Within r2SCANh, Ir6AlSc17O36 (space group #1) is found to have a calculated energy gap including spin-orbit interaction of 3.33 eV, a density of 6.06 g/cm^3 and a ΔE vs. competing phases of 63 meV atom⁻¹. Within HSEsol, HfBe8Ag16Si7Te32 (space group #82) is found to have a calculated energy gap including spin-orbit interaction of 1.59 eV, a density of 5.93 g/cm^3 and a ΔE vs. competing phases of 20 meV atom⁻¹. WPt8Ba8Te7O48 (space group #149) was studied in r2SCANh, where its calculated energy gap including spin-orbit interaction equals 3.11 eV, its density equals 6.77 g/cm^3 and its ΔE vs. competing phases equals 14 meV atom⁻¹. Within r2SCANh, Zn16CdHg7Mg8S32 (space group #111) is found to have a calculated energy gap including spin-orbit interaction of 2.73 eV, a density of 4.52 g/cm^3 and a ΔE vs. competing phases of 28 meV atom⁻¹. Within r2SCANh, SnAl16Mg7Ge8N32 (space group #121) is found to have a calculated energy gap including spin-orbit interaction of 1.06 eV, a density of 4.07 g/cm^3 and a ΔE vs. competing phases of 99 meV atom⁻¹. PbTi7C16O48 (space group #2) was studied in r2SCANh, where its calculated energy gap including spin-orbit interaction equals 3.12 eV, its density equals 2.98 g/cm^3 and its ΔE vs. competing phases equals 54 meV atom⁻¹. ordered Hg0.125Zn0.875TeO4 (space group #5) was studied in r2SCANh, where its calculated energy gap including spin-orbit interaction equals 1.87 eV, its density equals 6.67 g/cm^3 and its ΔE vs. competing phases equals 22 meV atom⁻¹. Zn15Mg8SrS24 (space group #1) was studied in r2SCANh, where its calculated energy gap including spin-orbit interaction equals 3.82 eV, its density equals 3.33 g/cm^3 and its ΔE vs. competing phases equals 47 meV atom⁻¹. Within HSE06 hybrid DFT, Sc12MgCu12Sr11Se36 (space group #44) is found to have a calculated energy gap including spin-orbit interaction of 1.42 eV. Within r2SCANh, Zn16Si8O31Te (space group #1) is found to have a calculated energy gap including spin-orbit interaction of 2.35 eV, a density of 4.82 g/cm^3 and a ΔE vs. competing phases of 91 meV atom⁻¹. Within HSE06 hybrid DFT, SnTi12Sr7O32 (space group #8) is found to have a calculated energy gap including spin-orbit interaction of 2.79 eV, a density of 4.37 g/cm^3 and a ΔE vs. competing phases of 39 meV atom⁻¹. Within HSE06 hybrid DFT, MgCd11Zn4Se16 (space group I-42m) is found to have a calculated energy gap including spin-orbit interaction of 1.68 eV. AsTeSe (space group #12) was studied in HSE06 hybrid DFT, where its calculated energy gap including spin-orbit interaction equals 0.22 eV. PbK16Si7Se8S16 (space group #8) was studied in HSE06 hybrid DFT, where its calculated energy gap including spin-orbit interaction equals 2.29 eV. Within HSE06 hybrid DFT, MoW11O36 (space group #1) is found to have a calculated energy gap including spin-orbit interaction of 3.19 eV. Within HSEsol, Ga7Mg16BiAg8Te32 (space group #121) is found to have a calculated energy gap including spin-orbit interaction of 1.55 eV, a density of 4.92 g/cm^3 and a ΔE vs. competing phases of 25 meV atom⁻¹. Within r2SCANh, ordered BeSn0.875Ge0.125As1.5P0.5 (space group #1) is found to have a calculated energy gap including spin-orbit interaction of 1.31 eV, a density of 4.90 g/cm^3 and a ΔE vs. competing phases of 13 meV atom⁻¹. Within HSE06 hybrid DFT, Ba7SrTi8O24 (space group I4mm) is found to have a calculated energy gap including spin-orbit interaction of 3.32 eV. Within B3LYP, NaCu15Al16Se24S8 (space group P1) is found to have a calculated energy gap including spin-orbit interaction of 2.65 eV, a density of 4.15 g/cm^3 and a ΔE vs. competing phases of 12 meV atom⁻¹. Within HSE06 hybrid DFT, Mn3MgSr8Ge8O4S24 (space group #82) is found to have a calculated energy gap including spin-orbit interaction of 3.43 eV. ordered ZnTe0.125Se0.875 (space group #216) was studied in HSE06 hybrid DFT, where its calculated energy gap including spin-orbit interaction equals 1.94 eV. Within r2SCAN meta-GGA, Ag16In8Al8OSe31 (space group P1) is found to have a calculated energy gap including spin-orbit interaction of 0.88 eV. Within r2SCANh, Ag12InAl11Se12S12 (space group P1) is found to have a calculated energy gap including spin-orbit interaction of 2.57 eV, a density of 4.56 g/cm^3 and a ΔE vs. competing phases of 11 meV atom⁻¹. Within r2SCANh, Ga7Ag16B8AsS32 (space group #82) is found to have a calculated energy gap including spin-orbit interaction of 2.06 eV, a density of 4.67 g/cm^3 and a ΔE vs. competing phases of 44 meV atom⁻¹. Within HSE06 hybrid DFT, V15Si8O56As (space group #146) is found to have a calculated energy gap including spin-orbit interaction of 3.90 eV. V7Zn16Bi8SbO48 (space group #1) was studied in HSE06 hybrid DFT, where its calculated energy gap including spin-orbit interaction equals 3.96 eV. SnCu32Ba15O32 (space group #119) was studied in HSE06 hybrid DFT, where its calculated energy gap including spin-orbit interaction equals 2.65 eV, its density equals 5.92 g/cm^3 and its ΔE vs. competing phases equals 38 meV atom⁻¹. Within B3LYP, BiAl8Ga3P12 (space group #1) is found to have a calculated energy gap including spin-orbit interaction of 1.32 eV, a density of 3.17 g/cm^3 and a ΔE vs. competing phases of 76 meV atom⁻¹. Zn26PbO27 (space group #216) was studied in HSE06 hybrid DFT, where its calculated energy gap including spin-orbit interaction equals 1.57 eV, its density equals 5.90 g/cm^3 and its ΔE vs. competing phases equals 39 meV atom⁻¹. Within HSE06 hybrid DFT, Zr15Lu16SiO56 (space group #8) is found to have a calculated energy gap including spin-orbit interaction of 5.82 eV. Within r2SCANh, Bi6YLa17O36 (space group #1) is found to have a calculated energy gap including spin-orbit interaction of 3.44 eV, a density of 6.62 g/cm^3 and a ΔE vs. competing phases of 68 meV atom⁻¹. Mg8Hg7ZnSi16As32 (space group I-4) was studied in r2SCANh, where its calculated energy gap including spin-orbit interaction equals 1.62 eV, its density equals 5.01 g/cm^3 and its ΔE vs. competing phases equals 11 meV atom⁻¹.